Simulation summary

We ran r2SCAN + spin-orbit coupling on Sr2Sn(Se4)(OH)6·6H2O [P-1] (remark: The undoped crystal's own electrons and holes change the coefficient by 10 μV/K or more up to 10¹⁸ per cm³ at 600 K and up to 10¹⁹ at 900 K, and the second set's often at heavier doping and lower temperature too. Those values, of which some even have their sign reversed, hang on the gap, and on giving electrons and holes the same relaxation time. r2SCAN usually makes a gap too narrow. HSE06 gives these bands a gap of 1.45 eV) and found that its undoped Seebeck coefficient at 600 K is -528 uV/K and its undoped Seebeck coefficient at 900 K is -388 uV/K. When Cu2Se3Te [Cc, #9] is calculated with r2SCAN + spin-orbit coupling (remark: The undoped crystal's own electrons and holes change the coefficient by 10 μV/K or more up to 10¹⁹ per cm³ at 600 K and up to 10²⁰ at 900 K, and the second set's often at heavier doping and lower temperature too. Those values hang on the gap, and on giving electrons and holes the same relaxation time. r2SCAN usually makes a gap too narrow. HSE06 gives these bands a gap of 0.97 eV), the Seebeck coeff. (intrinsic, 3rd most conductive direction, 300 K) is -367 uV/K, the Seebeck coeff. (intrinsic, 3rd most conductive direction, 600 K) is -132 uV/K and the Seebeck coeff. (intrinsic, 3rd most conductive direction, 900 K) is -53 uV/K.